First-principles data

Within harmonic transition-state theory on optB88-vdW//rev-vdW-DF2, the reaction CH2* → CH* + H* on Si-terminated NiSi2(111) (remark: the same calculation in rev-vdW-DF2 missed its lab check on barriers) is found to have a log10 of the forward rate coefficient in s⁻¹ at 200 °C of -1.9, a log10 of the forward rate coefficient in s⁻¹ at 300 °C of 0.7, a log10 of the forward rate coefficient in s⁻¹ at 400 °C of 2.6 and a log10 kb (s⁻¹ per site, unit coverages) at 300 °C of 4.0.

a near-interface O vacancy with 2 N substituting for 2 adjacent O in model 2 of a-SiO₂ on a-InGaZnO₄ (3.2 Å from interface 1 on the amorphous InGaZnO₄ side) was studied in DFT (r2SCAN) (remark: one site in one model; the glass itself may hold the carrier; a nearby site is lower; a lower state of another sort isn't counted; the defect moves or rebonds away from this site; includes a wider rearrangement of the stack; an unsure charge correction; the same calculation in HSE06 missed its lab check), where its Et − Ev (+4/0), a-InGaZnO₄ equals 1.41 eV.

zinc- and hafnium-codoped wurtzite AlN, with 16.7% and 16.7% of cation sites occupied, respectively ((0001) film, -3% biaxial strain, one Al₃₂Zn₈Hf₈N₄₈ SQS) was studied in DFT (r2SCAN) (remark: the same calculation in r2SCAN+rVV10 missed its lab check), where its in-plane optical dielectric constant (perpendicular to c) equals 5.04 and its electronic contribution-only relative permittivity ε∞,33, 3 ∥ c equals 5.28.

Within r2SCAN with semicore states, an In atom (bonded to 6 O at 2.07 to 2.43 Å) in amorphous InGaZnO4 (defect-free, quenched sample 8) (remark: such values missed their lab check, which had only other elements; a learned potential made the glass) is found to have a ¹¹⁵In quadrupole coupling C_Q (eQV_zz/h) of -298 MHz.

Within r2SCAN ΔSCF on HSE06 geometries, a Si atom (bonded to 3 O at 1.64 to 1.66 Å and 1 Si at 2.51 Å; 1.3 Å from the defect's centre; 3.7 Å into the amorphous SiO2 from the interface) at an O vacancy (charge 0; 4.5 Å into the amorphous SiO2 from the interface) in a stack of SiO2 on Si0.75Ge0.25(001) strained to Si (remark: atoms' shifts narrowly missed their lab check; one small model of the interface; the alloy is an ordered stand-in; the frozen core made Si's shifts 12% too large in test molecules) is found to have a Si 2p core-level shift relative to the same atom in the defect-free structure of -0.62 eV.

A Si atom (in HISi; bonded to H and I, and to O and Ru of the surface) of reacted SiH2I2 (split into HISi (on O and Ru), H (on Ru) and I (on Ru)) on Ru(0001), with a quarter layer of O in hcp hollows (2×2) (coverage 0.99 per nm²) was studied in r2SCAN on r2SCAN+rVV10 geometries (remark: other products may be lower), where its initial-state Bader charge of Si (no core hole) equals 2.08 e, its final-state partial charge on Si from Bader analysis, including the charge of the core hole equals 1.34 e and its ΔN_Bader of the adsorbate (core-hole state minus ground state, overestimates charge transfer) equals 1.23.

Within r2SCAN on HSE06 geometries, the indium-vacancy pair (In_Hf–V_O) in baddeleyite-type HfO₂ (charge +2, spin 1/2, on the O site with 3 Hf at a mean 2.08 Å, about C1 symmetry, nucleus: Hf with 7 O at 2.04 to 2.27 Å, 2.27 Å from the atom with the most spin) is found to have a spin-up minus spin-down electron count in the atom's Voronoi cell of -0.012 electrons.

Within ωB97M-V/SMD//B3LYP-D4, the aqueous cleavage of the P-O bond of [PH(O)(OH)-OPH(O)2]⁻ by water (neat H₂O, direct path not via an adduct, 3 added explicit H₂O) (remark: this method missed its lab check) is found to have a gas-phase electronic contribution to ΔG‡ at 25 °C of 143.6 kJ/mol, an implicit-solvent correction to the activation free energy at 25 °C of -44.7 kJ/mol, a zero-point energy contribution to the Gibbs free energy of activation at 25 °C of -2.2 kJ/mol, a thermal enthalpy contribution to ΔG‡ at 25 °C of 1.4 kJ/mol and a contribution of the entropy of activation to ΔG‡ at 25 °C (−TΔS‡) of -4.7 kJ/mol.

Within r2SCAN+rVV10, the reaction O-H* + acetone → O-(acetone·H)* on amorphous Al₂O₃ surface bearing 7.2 OH groups per nm² (simulation cell cross-section 1.11 nm²) (remark: this method missed its lab check on barriers; includes a surface proton's move; one patch of a glass that a learned potential made; the slab has a lower form) is found to have an ETS − EIS, with the adsorbed state as initial state (IS) of 1.18 eV.

Within ωB97M-V without VV10//ωB97X-D3(BJ), gaseous Ti(NH2)2(NMe2) (name: diamido(dimethylamido)titanium) is found to have a net dipole moment of 0.28 D.

Within hybrid DFT (HSE06), V_O + 2 H near the a-HfO₂/a-InGa₃Zn₂O₈ interface (2.5 Å from interface 1 on the amorphous InGa₃Zn₂O₈ side) (remark: one site in one model; includes a wider rearrangement of the stack; a lower structure may be missing; the passivant doesn't stay bonded at the defect; not checked against measurements) is found to have a reaction energy of passivation with H₂ as the atomic reservoir, EF at midgap of amorphous InGa₃Zn₂O₈ (negative if exothermic) of -4.07 eV.

gallium and tantalum co-doped tetragonal-phase Hf₀.₅Zr₀.₅O₂ (P42/nmc), at 12.5% and 12.5% of cation sites, respectively (0 GPa, Hf₁₂Zr₁₂Ga₄Ta₄O₆₄ quasirandom supercell, single configuration) was studied in r2SCAN+rVV10 (remark: this method missed its lab check), where its ΔE vs. Pca2_1 equals -8.9 meV per formula unit.

Ru on Mo's site in free-standing monolayer 2H-MoS2 was studied in dielectric-dependent range-separated hybrid r2SCAN (remark: such values missed their lab check), where its (2+/+) CTL above the VBM equals 0.34 eV, its (2+/+) CTL below the CBM equals 2.41 eV, its (+2/+1) charge transition level relative to the vacuum level equals -6.32 eV, its (+/0) CTL above the VBM equals 1.25 eV, its donor ionization energy (+/0) equals 1.50 eV and its (+1/0) charge transition level relative to the vacuum level equals -5.41 eV.

BuOH adsorbed on bare monoclinic WO3(001) (non-dissociative adsorption, θ = 0.92 nm⁻²) was studied in r2SCAN+rVV10, where its Q_Bader(adsorbate), net equals 0.08 e and its shift in the local vacuum level above the surface upon adsorption equals -0.74 eV.

Within r2SCAN-D4//ωB97X-D3(BJ), the gas-phase dissociation PtCl2(CO)2 → PtCl2(CO) + CO (remark: not checked against measurements) is found to have a D_0 of 1.99 eV.

Within HSE06 on r2SCAN+rVV10 geometries, a freestanding (100)-oriented tetragonal Hf₀.₅Zr₀.₅O₂ (P42/nmc) thin film with a thickness of 8 cation layers (planes indexed in a 3.6 × 3.6 × 5.2 Å lattice, alternating hafnium and zirconium planes, 2 F replacing oxygen at each of 1 site(s) per 37 Å² per face) (remark: not checked against measurements; it may have no barrier to the lower form; only metastable; the k-mesh can miss a band edge) is found to have an ionisation energy I (mean of top and bottom faces) of 9.04 eV, a mean electron affinity of the two faces of 3.26 eV and a calculated electronic band gap (counting any surface states) of 5.78 eV.

Within r2SCAN+rVV10 on rescaled r2SCAN geometries, F trapped at a vacancy of Al in NbAl3 in I4/mmm (the lowest of the inequivalent Al sites, F next to 1 Al and 2 Nb, including the vacancy's formation, F taken from HF with release of H2, removed Al referred to the pure element) (remark: not checked against measurements) is found to have an E_sol (no ZPE) of 3.01 eV and an E_sol incl. r2SCAN ZPE of 2.95 eV.

Within rev-vdW-DF2, AlCl3 adsorbed on Ir(111), with a quarter layer of O in fcc hollows (2×2) (coverage 0.98 per nm², intact) (remark: not checked against measurements; counts from the monomer, though the vapour can be largely dimers) is found to have an adsorption energy, negative when adsorption is favourable of -2.00 eV.

Within PBEsol (partly with r2SCAN force constants) + T-matrix and Boltzmann transport, Er on C's site in 4H-SiC in P63mc (4H polytype, quasi-cubic (k) C site, charge +3, Er relaxed off the site, like an interstitial beside a vacancy, no free-carrier scattering, 1e20 defects/cm³, averaged over directions) (remark: the same calculation in r2SCAN missed its lab check on dopants that give free carriers; from a small supercell, whose images affect the defect strongly; sensitive to a small gap between the defect's levels) is found to have a LTC at 300 K with the defect modelled solely by its mass difference ΔM of 130 W/m-K.

Within r2SCAN ΔSCF on r2SCAN+rVV10 geometries, an O atom (in C4H10O2Si; bonded to C and Si; one of 2 alike) of the adsorbed product of the step O-H* + O-Si(OEt)3* → (O)2Si(OEt)2* + EtOH (earlier: Si(OEt)4 binds at O-H and loses OEt as EtOH) on amorphous SiO2 with 4.1 OH per nm² (coverage 0.69 per nm²) (remark: not checked against measurements; one small patch, and a learned potential made the glass; the surface is metastable, as it has a lower form; the product may have lower forms) is found to have an O 1s binding energy minus that of O attached to C and Si in gas-phase Si(OC2H5)4 of 0.53 eV, an initial-state part of the O 1s shift (relative to O bonded to C and Si in gaseous Si(OEt)4) of 1.03 eV and a final-state (screening) part of the O 1s shift (relative to O bonded to C and Si in gaseous Si(OEt)4) of -0.50 eV.

Within B2GP-PLYP-D3(BJ)//ωB97X-D3(BJ), the gas-phase dissociative electron attachment e⁻ + RhCp(CO)(NMe3) → Rh(CO)(NMe3) + Cp⁻ (remark: not checked against measurements) is found to have a 0 K thermochemical threshold energy of 1.36 eV.

Within TASK, a stack of amorphous Al2O3 on β-Ga2O3(-201) (interface 1) (remark: one small model of the interface; the same calculation in HSE06 missed its lab check) is found to have a valence band offset (VBM of β-Ga2O3 less that of amorphous Al2O3) of -0.73 eV and a conduction band offset (CBM of amorphous Al2O3 less that of β-Ga2O3) of 2.63 eV.

Ethanol adsorbed on bare C54-TiSi2(001) (1.57 nm² cell) was studied in transition-state theory on optB88-vdW//r2SCAN+rVV10 (remark: not checked against measurements; the slab has a lower form), where its Ea(molecular desorption, 250 °C) in the Arrhenius rate law equals 1.09 eV, its log10 of the rate constant for non-dissociative desorption in s⁻¹ at 150 °C equals 3.2, its log10 of the rate constant for non-dissociative desorption in s⁻¹ at 250 °C equals 5.7, its log10 of the rate constant for non-dissociative desorption in s⁻¹ at 350 °C equals 7.4 and its log10 of the rate constant for non-dissociative desorption in s⁻¹ at 450 °C equals 8.6.

Within scalar-relativistic r2SCAN, the H–Xe pair (neutral atoms, isolated) (lab energies for Xe on stationary H, classical scattering off the repulsive wall of the lowest electronic state found) (remark: not checked against measurements) is found to have a Sn at 13125 eV of 266 eV Å², a Sn at 39375 eV of 356 eV Å², a Sn at 131251 eV of 430 eV Å² and a Sn at 393753 eV of 416 eV Å².